Q: What does ωB97X-D3(BJ) give for gaseous GaMe2(OH) (name: hydroxodimethylgallium)?
A: The q_Hirshfeld(Ga) is 0.56 e, the least positive methyl ligand charge (Hirshfeld) is -0.16 e, the most positive Hirshfeld ligand charge q(CH3) is -0.14 e and the net Hirshfeld charge of the hydroxide ligand is -0.27 e.

Q: What does ωB97X-D3(BJ) give for gaseous GaCl(OH) (name: chloro(hydroxo)gallium)?
A: The q_Hirshfeld(Ga) is 0.44 e, the q_Hirshfeld(Cl) is -0.22 e, the net Hirshfeld charge of the hydroxide ligand is -0.22 e, the Ga Hirshfeld spin population is 0.71, the Cl Hirshfeld spin population is 0.14 and the Hirshfeld N_α − N_β for the hydroxo ligand is 0.15.

Task: estimate the ωB97X-D3(BJ) result for gaseous GaHEt⁺ (singlet, cation of: ethylhydridogallium).
Answer: q_Hirshfeld(Ga) 0.89 e, Hirshfeld charge of the monatomic H ligand on the Ga center -0.01 e and total Hirshfeld charge of the C₂H₅ ligand 0.13 e

Q: What does ωB97X-D3(BJ) give for gaseous GaFBr (name: bromofluorogallium)?
A: The q_Hirshfeld(Ga) is 0.47 e, the q_Hirshfeld(F) is -0.31 e, the q_Hirshfeld(Br) is -0.16 e, the Ga Hirshfeld spin population is 0.70, the F Hirshfeld spin population is 0.09 and the Br Hirshfeld spin population is 0.20.

Q: What does ωB97X-D3(BJ) give for gaseous GaF2⁺ (singlet, cation of: gallium difluoride)?
A: The q_Hirshfeld(Ga) is 1.28 e and the Hirshfeld partial charge on each fluorine atom is -0.14 e.

Q: What does ωB97X-D3(BJ) give for gaseous GaMe2I (name: iododimethylgallium)?
A: The q_Hirshfeld(Ga) is 0.48 e, the net charge on each methyl ligand from Hirshfeld population analysis is -0.13 e and the q_Hirshfeld(I) is -0.21 e.

Task: estimate the ωB97X-D3(BJ) result for gaseous GaH2I⁻ (doublet, anion of: dihydridoiodogallium).
Answer: q_Hirshfeld(Ga) -0.13 e, Hirshfeld partial charge on each hydrogen atom -0.20 e, q_Hirshfeld(I) -0.46 e, Ga Hirshfeld spin population 0.76, integrated spin density on each H atom (Hirshfeld partitioning) 0.07 and I Hirshfeld spin population 0.10

Task: estimate the ωB97X-D3(BJ) result for gaseous Ga(NMe2)2⁻ (singlet, anion of: bis(dimethylamido)gallium).
Answer: q_Hirshfeld(Ga) -0.08 e and sum of Hirshfeld atomic charges within each NMe2 ligand -0.46 e

Task: estimate the ωB97X-D3(BJ) result for gaseous GaMeF⁺ (singlet, cation of: fluoro(methyl)gallium).
Answer: q_Hirshfeld(Ga) 1.02 e, Hirshfeld (stockholder) charge of the coordinated methyl group 0.18 e and q_Hirshfeld(F) -0.20 e

Task: estimate the ωB97X-D3(BJ) result for gaseous GaH(OMe)⁺ (singlet, cation of: hydrido(methoxo)gallium).
Answer: q_Hirshfeld(Ga) 0.98 e, Hirshfeld charge of the monatomic H ligand on the Ga center 0.04 e and Hirshfeld charge on the methoxy ligand -0.02 e

Task: estimate the ωB97X-D3(BJ) result for gaseous GaF3(SMe2)⁻ (doublet, in loosely held pieces, anion of: (dimethyl sulfide)trifluorogallium).
Answer: q_Hirshfeld(Ga) 0.48 e, minimum Hirshfeld charge on a single F atom -0.39 e, max. Hirshfeld charge on one F atom -0.37 e, Ga Hirshfeld spin population 0.01 and integrated spin density on each F atom (Hirshfeld partitioning) 0.00

Q: What does ωB97X-D3(BJ) give for gaseous GaH2(OtBu) (name: (tert-butoxo)dihydridogallium)?
A: The q_Hirshfeld(Ga) is 0.47 e, the Hirshfeld charge of each terminal hydrogen attached directly to the central gallium is -0.12 e and the Hirshfeld charge on the tert-butoxide ligand is -0.23 e.